DFT results

Compound & Space group & System & Functional & Remark & Result \\
\hline
WMoRu$_5$Cu & No. 38 & on the lattice of WMoRu5Ag & PBEsol & - & electron-phonon coupling constant λ 0.409; electrons' mean free path at 300 K 4.622 nm \\
CsClF6 & R-3 & +0.8% biaxial strain in the (0001) plane & SevenNet-l3i5 (machine-learned potential) & - & volume 19 Å³/atom \\
Sn$_4$GeSi$_3$ & No. 160 & - & SevenNet-l3i5 (machine-learned potential) & - & volume 28 Å³/atom \\
Ba$_2$YTaO$_6$ & No. 12 & - & vdW-DF-cx & doubtful & hole mass (harmonic mean over directions) 1.814 m_e \\
Pb$_2$SnNbO$_6$ & No. 160 & - & HSE06 & - & density of states within about 0.2 eV of the Fermi level 0.190 states/eV per atom; elastic constant C11 129.9 GPa; elastic constant C12 72.52 GPa; elastic constant C13 7.48 GPa; elastic constant C33 57.08 GPa; elastic constant C44 12.48 GPa \\
Cu2GeSTe2 & Imm2 & +3% uniaxial strain along [001], other dimensions held & HSE06 & - & density of states within about 0.2 eV of the Fermi level 0.131 states/eV per atom; energy relative to the unstrained cell 4.976 meV/atom; uniaxial stress, positive in tension 2.190 GPa \\
2H-ZnS & - & +1.5% shear strain between [0001] and [1-100] & r²SCAN & - & energy relative to the unstrained cell 0.406 meV/atom; shear stress 0.444 GPa \\
HfCu$_2$ & No. 191 & - & HSE06 & - & lowest optical phonon at the zone centre (negative if imaginary) 112.8 cm⁻¹ \\
PtTa$_2$S$_3$Se$_3$ & No. 156 & - & PET-OMat-S (machine-learned potential) & doubtful: it includes the strain energy of another functional's geometry & formation energy -0.7 eV/atom \\
BaSr$_2$CaS$_4$ & No. 65 & - & PET-OMAD-S+D3(BJ) (machine-learned potential) & - & volume 26 Å³/atom \\
Ta$_5$TiC$_3$ & No. 156 & - & r²SCAN & - & volume 14 Å³/atom \\
Zn$_2$SnO$_4$ & No. 65 & - & MS2 & - & theoretical smallest direct gap 1.036 eV \\
Ta2HfB6 & P6/mmm & - & WC & - & formation energy -0.8 eV/atom \\
triclinic CaGe$_2$O$_5$ & - & +1% biaxial strain in the (100) plane & r2SCAN+D3(BJ)-ATM & - & energy relative to the unstrained cell 2.158 meV/atom; mean in-plane stress, positive in tension 3.036 GPa \\
monoclinic HfPbK$_2$Te$_4$ & #10 & - & rev-vdW-DF2 & doubtful: it includes the strain energy of another functional's geometry & formation energy -0.8 eV/atom \\
Cs$_3$AuC$_4$N$_4$ & No. 161 & - & HSE06 & - & theoretical smallest direct gap 5.470 eV; shear modulus (Hill average) 3.44 GPa; Young's modulus (Hill average) 9.34 GPa; elastic constant C11 13.55 GPa; elastic constant C12 6.40 GPa; elastic constant C13 11.32 GPa \\
BaSrAu4Ag2Zn4 & C2/m & at 6 GPa & r²SCAN & - & volume 20 Å³/atom \\
NaZnAsO$_4$ & No. 82 & +2% uniaxial strain along [100] & r²SCAN & - & volume 14 Å³/atom \\
ZrTa$_2$W$_3$ & No. 10 & - & MACE-MPA-0 (machine-learned potential) & - & formation energy 0.0 eV/atom \\
KAgCdS$_2$ & No. 13 & - & r2SCAN+rVV10 & doubtful: it includes the strain energy of another functional's geometry & formation energy -0.8 eV/atom \\
AlNbO$_4$ & No. 216 & - & SOGGA11 & - & mean electronic relative permittivity 2.256; long-wavelength refractive index (mean over directions) 1.502; birefringence (extraordinary less ordinary index) 0.000 \\
Sr$_2$MgSe$_3$ & No. 71 & on the lattice of Ca2MgSe3 & revM06 & - & onset of strong absorption (10 per μm) 5.337 eV; reflectance at 589 nm 13.79 %; refractive index at 589 nm 2.182; extinction coefficient at 589 nm 0.000; refractive index at 193 nm 3.045; extinction coefficient at 193 nm 1.082 \\
FrCs$_3$I$_4$ & No. 65 & on the lattice of FrCs3Br4 & HSE06 & - & theoretical band gap 5.2 eV \\
GaAlAs$_2$ & No. 156 & +0.5% biaxial strain in the (0001) plane & PBEsol & - & theoretical smallest direct gap 0.643 eV \\